Simulation summary

## monoclinic WMoSi$_4$ in C2/m, no. 12, (100) face, film 11.7 angstroms in thickness
RPBE results
remark: doubtful: it includes the strain energy of another functional's geometry
surface formation energy: 2.29 J/m^2

## monoclinic TaNb in P2$_1$/m, no. 11, (100) face, film 8.4 angstroms in thickness
vdW-DF-C09 results
remark: doubtful: it includes the strain energy of another functional's geometry
surface formation energy: 3.09 J/m^2

## hexagonal CrNbC$_2$ in P$\bar{6}$m2, no. 187, (11$\bar{2}$0) face, film 7.3 angstroms in thickness
GGA-PBE results
remark: doubtful
surface formation energy: 2.63 J/m^2

## rhombohedral AlCu in R$\bar{3}$m, no. 166, (10$\bar{1}$0) face, film 6.3 angstroms in thickness
PET-OMat-S (machine-learned potential) results
surface formation energy: 1.05 J/m^2

## orthorhombic NiGe, (100) face, film 8.0 angstroms in thickness
r²SCAN results
surface formation energy: 1.95 J/m^2

## rhombohedral AuInSn in R$\bar{3}$m, no. 166, (0001) face, film 15.3 angstroms in thickness
PET-OMAD-S (machine-learned potential) results
surface formation energy: 0.47 J/m^2

## orthorhombic HfZr$_2$Ni$_3$Al$_3$ in Amm2, no. 38, (010) face, film 17.7 angstroms in thickness
SevenNet-l3i5 (machine-learned potential) results
surface formation energy: 1.70 J/m^2

## ZrN in P63/mmc, (10-10) surface, 8.2 Å film
GGA-PBEsol results
surface formation energy: 2.39 J/m^2

## cubic Mg$_2$Pb in Fm$\bar{3}$m, no. 225, (110) face, film 9.8 angstroms in thickness
GGA-PBE results
surface formation energy: 0.48 J/m^2

## zinc-blende GaAs in F-43m, (110) surface, 16.3 Å film
LDA results
remark: doubtful: it includes the strain energy of another functional's geometry
surface formation energy: 0.79 J/m^2
measured: surface energy = 0.86 J/m² (zinc-blende, (110) face)

## rhombohedral Sb, (11$\bar{2}$0) face, film 8.8 angstroms in thickness
GGA-PBE results
surface formation energy: 0.33 J/m^2

## monoclinic Ge$_2$SeTe in Cm, no. 8, (010) face, film 12.1 angstroms in thickness
r²SCAN results
surface formation energy: 0.31 J/m^2

## monoclinic Cu$_2$GeSe$_3$ in Cc, no. 9, (010) face, film 17.6 angstroms in thickness
MACE-MPA-0 (machine-learned potential) results
surface formation energy: 0.38 J/m^2

## tetragonal Cd$_2$ZnTe$_3$ in I$\bar{4}$m2, no. 119, (100) face, film 6.9 angstroms in thickness
GGA-PBE results
surface formation energy: 0.23 J/m^2

## monoclinic La$_2$FeO$_2$S$_2$ in C2/m, no. 12, (010) face, film 7.8 angstroms in thickness
PET-OMat-S (machine-learned potential) results
surface formation energy: 0.82 J/m^2

## LuAuGe in P63mc, (11-20) surface, 4.4 Å film
r²SCAN results
remark: doubtful: it includes the strain energy of another functional's geometry
surface formation energy: 1.29 J/m^2

## InSb-I, (110) face, film 11.7 angstroms in thickness
MACE-MPA-0 (machine-learned potential) results
surface formation energy: 0.42 J/m^2

## rocksalt SrTe in Fm$\bar{3}$m, no. 225, (110) face, film 4.8 angstroms in thickness
RPBE results
remark: doubtful: it includes the strain energy of another functional's geometry
surface formation energy: 0.38 J/m^2

## rocksalt CaTe, (110) face, film 8.9 angstroms in thickness
LDA results
surface formation energy: 0.75 J/m^2

## rhombohedral In$_2$PAs in R3m, no. 160, (11$\bar{2}$0) face, film 6.3 angstroms in thickness
r²SCAN results
surface formation energy: 0.67 J/m^2

## h-MgO in P6$_3$/mmc, no. 194, (10$\bar{1}$0) face, film 12.2 angstroms in thickness
GGA-PBE results
surface formation energy: 1.07 J/m^2
measured: MgO (Fm-3m): mean surface energy = 1 J/m² (298 K)

## CaMgS2 in R-3m, (11-20) surface, 7.7 Å film
GGA-PBE results
remark: doubtful: it includes the strain energy of another functional's geometry
surface formation energy: 0.87 J/m^2

## cubic TaC in F$\bar{4}$3m, no. 216, (110) face, film 6.7 angstroms in thickness
PET-OMat-S (machine-learned potential) results
surface formation energy: 2.04 J/m^2
measured: TaC (phase not stated): mean surface energy = 1.29 J/m² (1373 K)

## monoclinic LiCo$_2$GaO$_4$ in C2/m, no. 12, (010) face, film 5.7 angstroms in thickness
r2SCAN+rVV10 results
surface formation energy: 1.32 J/m^2